Cs2MgZnF6 in Fm-3m / DFT (PBEsol) / energy of formation -2.86 eV/atom
niobium monosulfide(11-20) surface in P-6m2, 6.5 Å slab / optB88-vdW / work function 4.32 eV